DFT results

Formula & Symmetry & Functional & CIELAB lightness L* & CIELAB a* & b* value & CIELAB chroma C* \\
\hline
Zr2Fe2Ir2GaAl & P-4m2 & r2SCAN meta-GGA & 70 & 0.00 & -3 & 3 \\
SrRh₄B₄ & #86 & r2SCAN meta-GGA & 75 & 0.00 & 0.00 & 1 \\
ZrTiPd2Cu2In2 & P-4m2 & r2SCAN meta-GGA & 71 & 1 & 4 & 4 \\
Y₃RhIr₂Zn₃ & #189 & r2SCAN meta-GGA & 80 & 1 & -2 & 2 \\
BiRhTiO6 & P312 & r2SCAN meta-GGA & 51 & -5 & -9 & 10 \\
CuAu6In2 & P42/mnm & r2SCAN meta-GGA & 89 & 0.00 & 7 & 7 \\
CaCu₂Si & #160 & r2SCAN meta-GGA & 77 & 1 & 16 & 16 \\
La₂YIn₉ & #123 & r2SCAN meta-GGA & 89 & -2 & 4 & 4 \\
Ti4Rh3Zn & P4/mmm & r2SCAN meta-GGA & 76 & -1 & 2 & 2 \\
Au6AlGe & I4/mmm & r2SCAN meta-GGA & 85 & 0.00 & 6 & 6 \\
Sc₂GaTe & #63 & r2SCAN meta-GGA & 67 & 1 & 5 & 5 \\
Ta₂NbMo₃ & #123 & r2SCAN meta-GGA & 77 & 3 & 0.00 & 3 \\